First-principles data

Calculations on the reaction O-H* + Ru(cymene)(chd) → O-Ru(chd)(cymene·H)* (Ru(cymene)(chd) = (1,3-cyclohexadiene)(p-cymene)ruthenium) on a-SiO2 slab with 4.1 surface OH per nm² (1.45 nm² surface unit cell) with rev-vdW-DF2//r2SCAN+rVV10 (remark: not checked against measurements; one patch of a glass that a learned potential made; the reference surface relaxed to a lower form; the slab has a lower form) yield a reaction energy (from the separated reactants to the adsorbed products, with the surface annealed) of -0.84 eV.
With r²SCAN, we obtain for an H atom (of a hydroxyl; nearest O at 0.970 and 2.24 Å; its O has In at 2.19 Å (which has 5 O), In at 2.30 Å (6 O)) at interstitial H (charge -1; as a hydroxyl; nearest metals In at 2.5 Å, In at 2.7 Å, Ga at 2.9 Å, In at 3.0 Å and Ga at 3.0 Å) in amorphous InGaZnO4 with a low mass density of 5.53 g cm⁻³ (remark: such values missed their lab check, which had only other elements; a learned potential made the glass; it may ionize in a larger cell; metals trap two of the electrons, and in HSE06 such forms are almost never as stable as charge +1) a quadrupole coupling C_Q of ²H of 0.291 MHz and a field-gradient asymmetry η of 0.07.
Calculations on an adlayer of Cp on Rh(111) (1.57 nm² cell) with rev-vdW-DF2 (remark: not checked against measurements; a forced packing, past saturation) yield a mean formation energy per adsorbate (3.8 per nm², against CH4(g) and H2(g)) of 4.76 eV.
Calculations on cerium-doped HfO2 in the polar Pca2_1 phase, Ce on 6.25% of cation sites (coherent with the (001) plane of the polar phase at +2% biaxial strain, in its own most stable orientation, one SQS supercell (Hf30Ce2O64)) with r²SCAN (remark: not checked against measurements) yield a computed band gap (counting any defect levels) of 2.28 eV.
With r²SCAN, we obtain for an In atom (neighbours O at 2.13, 2.13, 2.17, 2.20, 2.25 and 2.35 Å; nearest metal Zn at 3.11 Å; 5.24 Å from the defect) at an O vacancy holding one H (charge 0; as H on metal; the missing O was bonded to 3 Zn; nearest metals Zn at 1.6 Å, Zn at 1.7 Å, Zn at 2.8 Å, Zn at 3.1 Å and In at 3.2 Å) in amorphous In-Zn oxide (In:Zn = 1:2) (remark: a learned potential made the glass; this form is never the stable one in HSE06) a net s spin on the atom (in its PAW sphere) of 0.001 electrons, a net p spin on the atom (in its PAW sphere) of 0.000 electrons and a net d spin on the atom (in its PAW sphere) of 0.000 electrons.
With HSE06 + Boltzmann transport with a constant mean free path, we obtain for B2 RuSi (r²SCAN geometry) (remark: not checked against measurements) a transverse orbital magnetoresistance Δρ/ρ (averaged over three axes, with field times mean free path at 100 T nm) of 1.8 %, a transverse orbital magnetoresistance Δρ/ρ (averaged over three axes, with field times mean free path at 1000 T nm) of 46 %, a longitudinal orbital magnetoresistance Δρ/ρ (averaged over three axes, with field times mean free path at 100 T nm) of 1.3 % and a longitudinal orbital magnetoresistance Δρ/ρ (averaged over three axes, with field times mean free path at 1000 T nm) of 20 %.
With scalar-relativistic PBE0, we obtain for the Mo + Ta system (two neutral atoms in free space) (lowest state found, impact parameter b = 0, vs. Ecm) (remark: not checked against measurements; lacks spin-orbit coupling, which matters here) a distance of closest approach (at 1 eV) of 1.687 Å, a distance of closest approach (at 3 eV) of 1.630 Å, a distance of closest approach (at 10 eV) of 1.513 Å, a distance of closest approach (at 30 eV) of 1.357 Å and a distance of closest approach (at 100 eV) of 1.143 Å.
With r²SCAN, we obtain for the bcc Ta Σ3[1-10](33-2)/(-1 -1 14) ATGB (remark: this method missed its lab check) a grain boundary energy of 0.793 J/m² and an excess volume per area of 0.08 Å.
Calculations on gaseous SOF (name: fluorooxosulfur) with binary-encounter-Bethe (BEB) theory on Hartree-Fock orbitals with an ωB97M-V threshold (remark: not checked against measurements) yield a total electron-impact ionization cross section at 100 eV of 4.88 Å², a total electron-impact ionization cross section at 200 eV of 4.27 Å², a total electron-impact ionization cross section at 500 eV of 2.70 Å² and a total electron-impact ionization cross section at 1000 eV of 1.69 Å².
With r²SCAN, we obtain for V_Ir migration in Ir1 O2 (P4_2/mnm) (diffusion of a constituent element) (remark: not checked against measurements; a lower path may be missing; activation energies built on it missed their lab check) a migration barrier (in all three dimensions) of 4.90 eV.
Calculations on an O vacancy close to the o-Hf0.5Zr0.5O2(100)/a-SiO2 heterointerface (5.0 Å into the amorphous SiO2 from interface 1, total charge 0, reaction: Si-Si + H2O → Si-OH + H-Si) with r2SCAN+rVV10 (remark: one path at one site in one model; may include a change elsewhere in the stack; the start differs between HSE06 and r2SCAN; not checked against measurements) yield an energy of the initial state relative to the neutral site alone and H2O in the gas of -0.57 eV.
Calculations on antipolar orthorhombic HfO2 (space group Pbca) in which vanadium substitutes for 12.5% of the cations and nitrogen for 6.25% of the anions (unstressed, disorder represented by a single Hf28V4O60N4 quasirandom cell) with r²SCAN (remark: not checked against measurements) yield an energy relative to the polar Pca21 phase of 28.4 meV per formula unit.
With CCSD(T)//PBE0-D3(BJ), we obtain for the gas-phase reaction Zr(MeCp)2Me(OMe) + HF → Zr(MeCp)2F(OMe) + CH4 (remark: not checked against measurements; the reactants first form a complex; the barrier from the reactants' complex may be much higher) an activation enthalpy at 298 K (one step, from separated reactants) of 7.0 kJ/mol.
With a collision-limit estimate on ωB97M(2)//PBE0-D3(BJ), we obtain for the gas-phase reaction MoCl4 → MoCl3 + Cl (remark: not checked against measurements) a log10 of an upper bound on the high-pressure rate constant in s⁻¹ (200 °C) of -19.5, a log10 of an upper bound on the high-pressure rate constant in s⁻¹ (300 °C) of -13.1 and a log10 of an upper bound on the high-pressure rate constant in s⁻¹ (400 °C) of -8.6.
Calculations on the reaction O-H* + SiMe3(NMe2) → O-SiMe3* + HNMe2 (first ligand exchange) on Si0.5Ge0.5(100), with OH on each dimer's Si and H on its Ge, on alternate sides of the row (surface cell area 1.22 nm²) with rev-vdW-DF2//r2SCAN+rVV10 (remark: r2SCAN+rVV10 missed its lab check on barriers; one random arrangement of the alloy) yield an activation barrier (from the adsorbed state) of 0.46 eV, a transition-state energy (relative to the separated reactants) of -0.35 eV and a reverse barrier (from the adsorbed products) of 0.90 eV.
Calculations on perovskite SrTiO3 ((111) film clamped to the lattice of SrRuO3, space group Cc, pseudocubic axes a ≤ b ≤ c) with PBEsol on r2SCAN+rVV10 geometries (remark: this method missed its lab check) yield an optical permittivity along a of 6.24, an optical permittivity along b of 6.23 and an optical permittivity along c of 6.23.